Computed values

One Kr atom in a-Nb2O5 was studied in transition-state theory on PBE0-D3(BJ) on r2SCAN+rVV10 geometries (remark: not checked against measurements; a learned potential made the glass; uncertain by an order of magnitude or more; a real film may be far more permeable; in some cells one of the path's saddles is unconfirmed, so the barrier may be too low, or the gas only turns or shifts at the saddle), where its log₁₀[P/(mol m⁻¹ s⁻¹ Pa⁻¹)] for the dilute gas at 25 °C, 5-cell median equals -66.8, its log₁₀[P/(mol m⁻¹ s⁻¹ Pa⁻¹)] for the dilute gas at 200 °C, 5-cell median equals -47.4 and its log₁₀[P/(mol m⁻¹ s⁻¹ Pa⁻¹)] for the dilute gas at 400 °C, 5-cell median equals -37.6.
One Cl2 molecule in a-SiO2 (1 OH per 6 Si, Si36O75H6 supercell) was studied in transition-state theory on r2SCAN on r2SCAN+rVV10 geometries (remark: not checked against measurements; the glass is a bond-switching model; may hold only below about 10^3 Pa; uncertain by an order of magnitude or more; a real film may be far more permeable; in some cells a lower path may be missing, or counted from a lower form of the glass), where its log₁₀[P/(mol m⁻¹ s⁻¹ Pa⁻¹)] for the dilute gas at 25 °C, 5-cell median equals -44.8.
Within transition-state theory on r2SCAN+rVV10, one CO molecule in amorphous GeSe2 (at one cell's bottleneck, centred 2.36 Å from the nearest atom of the undisturbed glass, closest contact O to Se 3.06 Å) (remark: not checked against measurements; a learned potential made the glass; one of the path's saddles is unconfirmed, so the barrier may be too low; uncertain by an order of magnitude or more; a real film may be far more permeable) is found to have a log10 of that cell's dilute-gas permeability in mol/(m s Pa) at 25 °C of -24.3, a log10 of that cell's dilute-gas permeability in mol/(m s Pa) at 200 °C of -20.8 and a log10 of that cell's dilute-gas permeability in mol/(m s Pa) at 400 °C of -19.0.
One N2 molecule in a-LaAlO3 was studied in transition-state theory on r2SCAN on r2SCAN+rVV10 geometries (remark: not checked against measurements; a learned potential made the glass; uncertain by an order of magnitude or more; a real film may be far more permeable; in some cells a lower path may be missing, or the gas only turns or shifts at the saddle, or one of the path's saddles is unconfirmed, so the barrier may be too low, or what the saddle joins is unconfirmed, or the barrier is only a lower bound for its path, or the top is approximate, as no saddle converged), where its log₁₀[P/(mol m⁻¹ s⁻¹ Pa⁻¹)] for the dilute gas at 25 °C, 5-cell median equals -70.6, its log₁₀[P/(mol m⁻¹ s⁻¹ Pa⁻¹)] for the dilute gas at 200 °C, 5-cell median equals -50.1 and its log₁₀[P/(mol m⁻¹ s⁻¹ Pa⁻¹)] for the dilute gas at 400 °C, 5-cell median equals -39.6.
Within transition-state theory on r2SCAN+rVV10, one Cl2 molecule in a-GeS2 (at the limiting aperture of a single model cell, centered 2.29 Å from the closest atom of the undeformed glass, with a nearest contact of 2.82 Å from diffusant Cl to network S) (remark: not checked against measurements; a learned potential made the glass; may hold only below about 10^3 Pa; for the intact gas, which may also react with the glass; uncertain by an order of magnitude or more; a real film may be far more permeable) is found to have a log10 of that cell's dilute-gas permeability in mol/(m s Pa) at 25 °C of -33.7.
Within transition-state theory on r2SCAN+rVV10, one N2 molecule in a-Sc2O3 (remark: not checked against measurements; a learned potential made the glass; for the intact gas, which may also react with the glass; uncertain by an order of magnitude or more; a real film may be far more permeable; in some cells a lower path may be missing, or the gas is partly an ion, which semilocal DFT favours, or one of the path's saddles is unconfirmed, so the barrier may be too low) is found to have a log₁₀[P/(mol m⁻¹ s⁻¹ Pa⁻¹)] for the dilute gas at 25 °C, 5-cell median of -86.5, a log₁₀[P/(mol m⁻¹ s⁻¹ Pa⁻¹)] for the dilute gas at 200 °C, 5-cell median of -60.4 and a log₁₀[P/(mol m⁻¹ s⁻¹ Pa⁻¹)] for the dilute gas at 400 °C, 5-cell median of -47.1.
Within transition-state theory on rev-vdW-DF2 on r2SCAN+rVV10 geometries, one H2 molecule in a-Y2O3 (remark: not checked against measurements; a learned potential made the glass; for the intact gas, which may also react with the glass; uncertain by an order of magnitude or more; a real film may be far more permeable; in some cells counted from a lower form of the glass, or a lower path may be missing) is found to have a log₁₀[P/(mol m⁻¹ s⁻¹ Pa⁻¹)] for the dilute gas at 25 °C, 5-cell median of -42.6, a log₁₀[P/(mol m⁻¹ s⁻¹ Pa⁻¹)] for the dilute gas at 200 °C, 5-cell median of -31.9 and a log₁₀[P/(mol m⁻¹ s⁻¹ Pa⁻¹)] for the dilute gas at 400 °C, 5-cell median of -26.5.
Within transition-state theory on rev-vdW-DF2 on r2SCAN+rVV10 geometries, one H2O molecule in a-SnO2 (remark: not checked against measurements; a learned potential made the glass; for the intact gas, which may also react with the glass; may be too low, as a cell with no path isn't counted; uncertain by an order of magnitude or more; a real film may be far more permeable; in some cells the barrier is only a lower bound for its path) is found to have a log10 of the permeability in mol/(m s Pa) at 200 °C, dilute gas, median from one cell of -43.8 and a log10 of the permeability in mol/(m s Pa) at 400 °C, dilute gas, median from one cell of -35.7.
Within transition-state theory on r2SCAN+rVV10, one HF molecule in amorphous SiOₓ with x = 1.75 (modelled as Si40O70) (remark: not checked against measurements; the glass is a bond-switching model; uncertain by an order of magnitude or more; a real film may be far more permeable; in some cells one of the path's saddles is unconfirmed, so the barrier may be too low) is found to have a log₁₀[P/(mol m⁻¹ s⁻¹ Pa⁻¹)] for the dilute gas at 200 °C, 5-cell median of -16.5, a log₁₀[P/(mol m⁻¹ s⁻¹ Pa⁻¹)] for the dilute gas at 400 °C, 5-cell median of -16.1 and a log₁₀[P/(mol m⁻¹ s⁻¹ Pa⁻¹)] for the dilute gas at 900 °C, 5-cell median of -15.6.
One triplet O2 molecule in amorphous ZrSiO4 (at one cell's bottleneck, in a ring of 2 Zr, 4 Si and 6 O atoms, centred 1.7 Å from the nearest atom of the undisturbed glass, closest contact O to O 2.41 Å) was studied in transition-state theory on r2SCAN+rVV10 (remark: not checked against measurements; a learned potential made the glass; the search can miss sites where the gas takes an electron or reacts; uncertain by an order of magnitude or more; a real film may be far more permeable), where its log10 of that cell's dilute-gas permeability in mol/(m s Pa) at 25 °C equals -50.1, its log10 of that cell's dilute-gas permeability in mol/(m s Pa) at 200 °C equals -37.3, its log10 of that cell's dilute-gas permeability in mol/(m s Pa) at 400 °C equals -30.8 and its log10 of that cell's dilute-gas permeability in mol/(m s Pa) at 900 °C equals -24.1.
Within transition-state theory on r2SCAN on r2SCAN+rVV10 geometries, one CO2 molecule in a-TiSi2O6 (remark: not checked against measurements; a learned potential made the glass; may hold only below about 10^3 Pa; for the intact gas, which may also react with the glass; uncertain by an order of magnitude or more; a real film may be far more permeable; in some cells counted from a lower form of the glass) is found to have a log₁₀[P/(mol m⁻¹ s⁻¹ Pa⁻¹)] for the dilute gas at 25 °C, 5-cell median of -37.3.
Within transition-state theory on r2SCAN on r2SCAN+rVV10 geometries, one N2 molecule in amorphous WO3 (remark: not checked against measurements; a learned potential made the glass; its cells are open ones, with large voids; uncertain by an order of magnitude or more; a real film may be far more permeable; in some cells the gas only turns or shifts at the saddle, or a lower path may be missing, or the top is approximate, as no saddle converged, or what the saddle joins is unconfirmed, or the barrier is only a lower bound for its path) is found to have a log₁₀[P/(mol m⁻¹ s⁻¹ Pa⁻¹)] for the dilute gas at 25 °C, 3-cell median of -12.9, a log₁₀[P/(mol m⁻¹ s⁻¹ Pa⁻¹)] for the dilute gas at 200 °C, 3-cell median of -12.8 and a log₁₀[P/(mol m⁻¹ s⁻¹ Pa⁻¹)] for the dilute gas at 400 °C, 3-cell median of -12.7.
Within transition-state theory on r2SCAN+rVV10, one H2O molecule in B-doped silica glass with B/Si = 4/15 (simulated as Si30B8O72) (remark: not checked against measurements; the glass is a bond-switching model; uncertain by an order of magnitude or more; a real film may be far more permeable; in some cells what the saddle joins is unconfirmed, or the barrier is only a lower bound for its path, or a lower path may be missing) is found to have a log₁₀[P/(mol m⁻¹ s⁻¹ Pa⁻¹)] for the dilute gas at 200 °C, 5-cell median of -18.4, a log₁₀[P/(mol m⁻¹ s⁻¹ Pa⁻¹)] for the dilute gas at 400 °C, 5-cell median of -17.7 and a log₁₀[P/(mol m⁻¹ s⁻¹ Pa⁻¹)] for the dilute gas at 900 °C, 5-cell median of -16.8.
One H2 molecule in a-MgAl2O4 was studied in transition-state theory on r2SCAN on r2SCAN+rVV10 geometries (remark: not checked against measurements; a learned potential made the glass; uncertain by an order of magnitude or more; a real film may be far more permeable; in some cells a lower path may be missing), where its log₁₀[P/(mol m⁻¹ s⁻¹ Pa⁻¹)] for the dilute gas at 25 °C, 5-cell median equals -48.7, its log₁₀[P/(mol m⁻¹ s⁻¹ Pa⁻¹)] for the dilute gas at 200 °C, 5-cell median equals -35.7 and its log₁₀[P/(mol m⁻¹ s⁻¹ Pa⁻¹)] for the dilute gas at 400 °C, 5-cell median equals -29.1.
One H2 molecule in a-La2Si2O7 (at one cell's bottleneck, in a ring of 3 La, 2 Si and 5 O atoms, centred 1.97 Å from the nearest atom of the undisturbed glass, closest contact H to O 1.99 Å) was studied in transition-state theory on r2SCAN+rVV10 (remark: not checked against measurements; a learned potential made the glass; bonds of the glass change; the barrier is only a lower bound for its path; a lower path may be missing; uncertain by an order of magnitude or more; a real film may be far more permeable), where its log10 of that cell's dilute-gas permeability in mol/(m s Pa) at 25 °C equals -29.2, its log10 of that cell's dilute-gas permeability in mol/(m s Pa) at 200 °C equals -23.4, its log10 of that cell's dilute-gas permeability in mol/(m s Pa) at 400 °C equals -20.4 and its log10 of that cell's dilute-gas permeability in mol/(m s Pa) at 900 °C equals -17.3.
Within transition-state theory on r2SCAN+rVV10, one Ar atom in a-GeSe (at one cell's bottleneck, in a ring of 11 Ge and 5 Se atoms, centred 1.83 Å from the nearest atom of the undisturbed glass, closest contact Ar to Se 3.00 Å) (remark: not checked against measurements; a learned potential made the glass; the top is approximate, as no saddle converged; uncertain by an order of magnitude or more; a real film may be far more permeable) is found to have a log10 of that cell's dilute-gas permeability in mol/(m s Pa) at 25 °C of -39.0, a log10 of that cell's dilute-gas permeability in mol/(m s Pa) at 200 °C of -29.7 and a log10 of that cell's dilute-gas permeability in mol/(m s Pa) at 400 °C of -25.0.
Within transition-state theory on r2SCAN+rVV10, one NH3 molecule in a-SiCN:H with 21 at.% H (modeled as Si46N32C26H28) (at one cell's bottleneck, in a ring of 7 Si, 2 C and 5 N atoms, centred 1.33 Å from the nearest atom of the undisturbed glass, closest contact H to H 1.70 Å) (remark: not checked against measurements; the glass is a bond-switching model; bonds of the glass change; for the intact gas, which may also react with the glass; counted from a lower form of the glass; a lower path may be missing; uncertain by an order of magnitude or more; a real film may be far more permeable) is found to have a log10 of that cell's dilute-gas permeability in mol/(m s Pa) at 200 °C of -44.3 and a log10 of that cell's dilute-gas permeability in mol/(m s Pa) at 400 °C of -35.7.
One H2 molecule in silicon-rich hydrogenated amorphous silicon nitride (SiN:H) with 13% H (modelled as Si52N56H16) (at one cell's bottleneck, in a ring of 7 Si and 6 N atoms, centred 1.87 Å from the nearest atom of the undisturbed glass, closest contact H to Si 1.97 Å) was studied in transition-state theory on r2SCAN+rVV10 (remark: not checked against measurements; the glass is a bond-switching model; uncertain by an order of magnitude or more; a real film may be far more permeable), where its log10 of that cell's dilute-gas permeability in mol/(m s Pa) at 25 °C equals -42.2, its log10 of that cell's dilute-gas permeability in mol/(m s Pa) at 200 °C equals -31.5 and its log10 of that cell's dilute-gas permeability in mol/(m s Pa) at 400 °C equals -26.1.
Within transition-state theory on r2SCAN+rVV10, one triplet O2 molecule in a-HfO2 (at one cell's bottleneck, in a ring of 4 Hf and 4 O atoms, centred 1.64 Å from the nearest atom of the undisturbed glass, closest contact O to O 2.11 Å) (remark: not checked against measurements; a learned potential made the glass; bonds of the glass change; the search can miss sites where the gas takes an electron or reacts; for the intact gas, which may also react with the glass; the gas is partly an ion, which semilocal DFT favours; some of the gas's spin passes to the glass; a lower path may be missing; uncertain by an order of magnitude or more; a real film may be far more permeable) is found to have a log10 of that cell's dilute-gas permeability in mol/(m s Pa) at 25 °C of -66.3, a log10 of that cell's dilute-gas permeability in mol/(m s Pa) at 200 °C of -47.6 and a log10 of that cell's dilute-gas permeability in mol/(m s Pa) at 400 °C of -38.0.
Within transition-state theory on r2SCAN+rVV10, one Kr atom in a-Ga2O3 (remark: not checked against measurements; a learned potential made the glass; uncertain by an order of magnitude or more; a real film may be far more permeable; in some cells a lower path may be missing, or the barrier is only a lower bound for its path) is found to have a log₁₀[P/(mol m⁻¹ s⁻¹ Pa⁻¹)] for the dilute gas at 25 °C, 5-cell median of -94.2, a log₁₀[P/(mol m⁻¹ s⁻¹ Pa⁻¹)] for the dilute gas at 200 °C, 5-cell median of -64.8 and a log₁₀[P/(mol m⁻¹ s⁻¹ Pa⁻¹)] for the dilute gas at 400 °C, 5-cell median of -49.8.
Within transition-state theory on PBE0-D3(BJ) on r2SCAN+rVV10 geometries, one N2 molecule in a-Al3O3N (remark: not checked against measurements; a learned potential made the glass; for the intact gas, which may also react with the glass; uncertain by an order of magnitude or more; a real film may be far more permeable; in some cells the gas is partly an ion, which semilocal DFT favours, or one of the path's saddles is unconfirmed, so the barrier may be too low, or a lower path may be missing) is found to have a log₁₀[P/(mol m⁻¹ s⁻¹ Pa⁻¹)] for the dilute gas at 25 °C, 5-cell median of -101.7, a log₁₀[P/(mol m⁻¹ s⁻¹ Pa⁻¹)] for the dilute gas at 200 °C, 5-cell median of -69.9 and a log₁₀[P/(mol m⁻¹ s⁻¹ Pa⁻¹)] for the dilute gas at 400 °C, 5-cell median of -53.8.